According to HSE, a (100) slab of Pd-Au-Ga compound Pd2AuGa2 [P4/mbm] (d_slab = 10.7 Å) (remark: doubtful: it includes the strain energy of another functional's geometry) has a γ_surf of 1.4 J/m^2.
At the PET-OMat-S (machine-learned potential) level, a neutral P-on-Ga antisite (site 4 of 5) in Ga5Al2P7 [R3m] (42-atom cell, from the pure elements) shows a defect formation enthalpy ΔHf of 2.6 eV.
According to PET-MAD-S 1.6 (machine-learned potential), the Ca-Zn-Cu-Al compound Ca4ZnCu5Al2 [Amm2] has a polycrystalline shear modulus in the Voigt-Reuss-Hill approximation of 28.38 GPa, an aggregate Young's modulus Y (VRH) of 73.23 GPa, an ω_max(Γ) of the simulation cell of 259.1 cm^-1, an energy relative to the composition-weighted average of Ca2Zn3Al and Ca2Cu3Al in their P63/mmc forms of -1.017 meV/atom, a Poisson's ratio (Hill) of 0.290 and a polycrystalline longitudinal elastic wave velocity vl of 4.616 km s⁻¹.
At the DFT-LDA level, a (110) slab of Mg-Sc-Fe compound MgSc2Fe [P4/mmm] (d_slab = 11.0 Å) shows a density of states N(E) averaged over approximately EF ± 0.2 eV of 1.091 states/eV per atom.